| Compound | System | Functional | Remark | ΔE_B(O 1s, initial state) with respect to the pristine-film O average [eV] | Initial-state contribution to the O 1s binding energy shift, referenced to the same atom with no defect present [eV] |
|---|---|---|---|---|---|
| amorphous InGaZnO4 (a-InGaZnO4) | O atom (of a hydroxyl; neighbours Zn at 2.02 Å (which has 3 O), Zn at 2.14 Å (5 O), In at 2.37 Å (6 O); H at 0.966 Å; 0.97 Å from the defect) at interstitial H (charge -1; as a hydroxyl; nearest metals Zn at 2.5 Å, Ga at 2.7 Å, Zn at 2.7 Å, In at 2.8 Å and Zn at 2.8 Å) | DFT (r2SCAN) | not checked against measurements; a learned potential made the glass; metals trap two of the electrons, and in HSE06 such forms are almost never as stable as charge +1; includes a lasting rearrangement of the glass; without the cell's charged background, about 0.2 eV higher per unit of positive charge; with the core hole its sign may differ | 0.47 | 0.69 |